Calculated properties

According to r2SCAN, RhGa6 [C2/c] has a shear modulus G of 27 GPa and an E of 74 GPa.
At the r²SCAN+rVV10 level, Y2ZnS4 [Fd-3m] shows a shear modulus G of 32 GPa and an E of 83 GPa.
According to PBEsol, triclinic AlCaGa3N6Th [P1] has a shear modulus G of 57 GPa and an E of 153 GPa.
According to r²SCAN+U, triclinic BaCs4KNi6O12 [P-1] has a shear modulus G of 18 GPa and an E of 49 GPa.
At the r2SCAN level, tetragonal As2CsFe2 [I4/mmm] shows a shear modulus G of 25 GPa and an E of 61 GPa.
According to r2SCAN, trigonal CaO6V2 [P-3] has a shear modulus G of 44 GPa and an E of 112 GPa.
According to r²SCAN+U, monoclinic CrO6TiV [Pc] has a shear modulus G of 82 GPa and an E of 213 GPa.
At the r2SCAN level, monoclinic Ag2O3Si [P21/c] shows a shear modulus G of 18 GPa and an E of 51 GPa.